Simulation summary

r2SCAN+rVV10 gives Si(100)-(2×1) with one H on each dimer atom and adsorbed GaCl3 (adsorbed as the whole molecule, 0.85 per square nanometre) (remark: at best metastable, as a reacted form is lower in r2SCAN+rVV10) a shortest interfacial Ga-H bond, adsorbate Ga to substrate H of 1.81 angstrom and a largest Δd(Ga-Cl) on adsorption of 0.040 angstrom.

r2SCAN+rVV10 predicts that GaMe3 adsorbed on Si0.5Ge0.5(100)-(2×1), with one H on each dimer atom (adsorbed as the whole molecule, 0.82 per square nanometre) (remark: one random arrangement of the alloy; at best metastable, as a reacted form is lower in r2SCAN+rVV10) has a shortest interfacial Ga-H bond, adsorbate Ga to substrate H of 2.05 angstrom and a largest Δd(Ga-C) on adsorption of 0.012 angstrom.